Formula & Symmetry & Case & Theory & Result & experiment \\
\hline
Cu2ZnSiS4 & Pc & - & r2SCAN meta-GGA & E_f -0.68 eV per atom & - \\
O13Pa2Sr2Th3 & #160 & - & r2SCAN meta-GGA & E_f -3.87 eV per atom & - \\
V2O5 & C2/m & - & r2SCAN+rVV10 & E_f -2.44 eV per atom & V2O5 (Pmmn): formation enthalpy = -1552 kJ/mol (298 K) \\
CClN2S2 & #65 & - & r2SCAN+D4 & computed band gap E_g 0.22 eV & - \\
Ag2F7Rb & #15 & - & PBEsol, harmonic & lowest Γ-point optical phonon frequency (PBEsol, negative if imaginary) 28 1/cm; PBEsol wavenumber of the highest mode at q = 0 with no LO-TO correction 588 1/cm; min ω_ph(q) over cell-doubling q (PBEsol, < 0 if imaginary) 22 1/cm; GGA-PBEsol frequency of the leading phonon instability (negative, 0 if absent) 0 1/cm; upper edge of the PBEsol phonon spectrum 612 1/cm; average phonon frequency (PBEsol) 233 1/cm & - \\
RbKSrWO5 & P4/nmm & - & r2SCAN, harmonic & r2SCAN wavenumber of the lowest Γ-point optical phonon (negative when imaginary) 54 1/cm; max. phonon frequency at q = 0 (r2SCAN, without NAC) 871 1/cm; lowest r2SCAN phonon frequency at zone-boundary points q = G/2 (negative if imaginary) -25 1/cm; most negative vibrational frequency with the r2SCAN meta-GGA (0 if all frequencies are real) -25 1/cm; ω_max (r2SCAN) 887 1/cm & - \\
Cl2MgO8 & #14 & - & a learned potential, which relaxed it where DFT didn't & relaxed volume (MLIP only) 12.69 A^3/atom; formation energy after relaxation with a machine-learned potential only -0.567 eV per atom; ΔE_hull from MLFF-only structural relaxation 81 meV/atom & - \\
BaCuMnO3 & C2/c & - & r2SCAN meta-GGA & ρ 5.46 g/cc; energy relative to competing phases 179 meV/atom; E_coh 4.95 eV per atom & - \\
double perovskite CoFeO6Sr2 & #225 & - & r2SCAN meta-GGA & E_f -2.12 eV per atom & - \\
CoF3He & #127 & - & r2SCAN+U & computed E_g (direct) 2.52 eV & - \\
Ac2Cu2O5 & #63 & - & r2SCAN meta-GGA & ρ 9.00 g/cc; energy relative to competing phases 8 meV/atom; E_coh 5.56 eV per atom & - \\
Co4FeMnTi2 & #123 & non-spin-polarized & r2SCAN meta-GGA & average volume per atom 11.2 A^3/atom & - \\